Computed values

r2SCAN+SOC run on ThPb in Pm-3m finished: formation energy = -0.4 eV per atom
SCAN run on LuAgCuAl in F-43m finished: formation energy = -0.4 eV per atom
WC run on WAu3 in P6_3/mmc (remark: doubtful: it includes the strain energy of another functional's geometry) finished: formation energy = 0.5 eV per atom
revTPSS run on ordered In0.5Al0.5Se in P4/mmm (remark: doubtful: it includes the strain energy of another functional's geometry) finished: formation energy = -0.4 eV per atom
SevenNet-0+D3(BJ) (machine-learned potential) run on BaPbBr in R-3m finished: formation energy = -1.5 eV per atom
r2SCAN run on In3Al2N2Sb3 in R3m finished: formation energy = 0.0 eV per atom
PET-OMat-S (machine-learned potential) run on BaSm2Se3 in P-3m1 finished: formation energy = -1.9 eV per atom
LDA run on In2STe2 in C2/m (remark: doubtful: it includes the strain energy of another functional's geometry) finished: formation energy = -0.3 eV per atom
PET-OMat-S (machine-learned potential) run on W4NiGaS8 in F-43m finished: formation energy = -0.6 eV per atom
HSE06 run on Y4N2STeSe in P-1, P-1 order with 80% unlike pairs finished: formation energy = -2.0 eV per atom
SCAN run on diruthenium trisilicide in P-3m1 (remark: doubtful: it includes the strain energy of another functional's geometry) finished: formation energy = -0.4 eV per atom
r2SCAN+rVV10 run on Nb2SSeTe2 in P3m1, P3m1 order with 10% unlike pairs finished: formation energy = -0.8 eV per atom
HSE06 run on TaTiSi in P4/nmm finished: formation energy = -0.6 eV per atom
r2SCAN run on PbSi5 in Fmm2 finished: formation energy = 0.3 eV per atom
PET-OMAD-S (machine-learned potential) run on CdZn3S3Se in Pmm2 finished: formation energy = -0.7 eV per atom
PBEsol run on FeCo15Ni4 in P4/mmm finished: formation energy = 0.0 eV per atom